CsSbSn in P63mc, (11-20)-oriented surface, 4.5 Å thick film; HSE12s; theoretical smallest direct gap 1.264 eV
Cu2MoTe4 in I-4, neutral Cu vacancy (V_Cu), supercell size: 35 atoms; WC; theoretical widest gap near the Fermi level 0.236 eV; theoretical gap between filled and empty levels 0.000 eV